DFT results

When aqueous Si–Ge hydrolysis (cluster: SiH(GeH3)2-GeH3, model for: SiGe, reagent: H2O, assisting species: H3PO4) (3 more waters included explicitly, 1 mol dm⁻³ etchant, proceeds directly with no adduct) is calculated with ωB97M-V/C-PCM//B3LYP-D4 (remark: this method missed its lab check), the relative Gibbs energy of the pre-reactive complex (25 °C, separated reactants as zero) is 40.8 kJ/mol, the Gibbs energy of the first transition state relative to the separated reactants (Si-O forms, Si-Ge breaks and 2 H transfers, 25 °C) is 139.5 kJ/mol, the relative free energy of the post-cleavage intermediate carrying a new group on its center (25 °C, sum of isolated reactants set to zero) is 138.6 kJ/mol, the Gibbs free energy change from the isolated reactants to the second transition state (involving 3 H transfers) at 25 °C is 136.9 kJ/mol and the G_rel of the product complex (25 °C, reference: infinitely separated reactants) is 8.9 kJ/mol.